Calculated properties

ordered PbS0.625Se0.375 [P-1], v_S× center (site 1 of 3), 32-atom cell, from the pure elements by SOGGA11 (remark: doubtful: it includes the strain energy of another functional's geometry) => E_f 1.78 eV
Sr2GeAsSb [P-1], Au_Ge center, 1 in 6 by DFT-PBEsol => average DOS within approximately ±0.4 eV of the Fermi level 0.224 states/eV per atom
FePtPd2Ni4 [Pmmm], Au_Ni center (next to 4 Ni, 4 Pd and 4 Pt), 1 in 16 by DFT (LDA) (remark: doubtful: it includes the strain energy of another functional's geometry) => substitution energy E_sub 0.47 eV
Ag4Au5Cu6 [R3] by DFT-r2SCAN => ΔHf 0.09 eV atom⁻¹
Ti2CrIr [P4/mmm] by DFT-PBEsol => ΔHf -0.54 eV atom⁻¹
NbW2Mo8 [C2/m], (100) slab, 11.2 Å film by DFT-HSE06 => average DOS within approximately ±0.2 eV of the Fermi level 0.531 states/eV per atom
Y3Ag2In [P4/mmm], (101) surface, 3.4 Å film by DFT-r2SCAN => specific surface energy 1.25 J/m^2
Mn5Si3-type Zr5Si3, Co_Si center, 1 in 12 by DFT-r2SCAN => unit-cell parameter a 7.975 Å, lattice parameter c 5.588 Å, average distance from the dopant site to its 11 nearest neighbors 2.901 Å, relative change in mean atomic volume -0.310 %
B8N3P4As [Pmm2] by DFT-HSE06 => calculated largest spacing between adjacent energy levels near the Fermi level 1.236 eV, calculated energy gap between occupied and unoccupied states 1.236 eV
ordered In1.5Al0.5O3 [P-6m2], Al_In× center (5-fold site), 30-atom cell by GW (G0W0 from r2SCAN) => calculated largest spacing between adjacent energy levels near the Fermi level 2.942 eV, calculated energy gap between occupied and unoccupied states 2.942 eV
MgYRh4Sb2 [R-3m], (11-20) slab, 8.9 Å film by DFT-HSE06 => calculated bandgap 0.00 eV
Hf3B2 [P4/mbm] by SCAN (remark: doubtful: it includes the strain energy of another functional's geometry) => ΔHf -0.47 eV atom⁻¹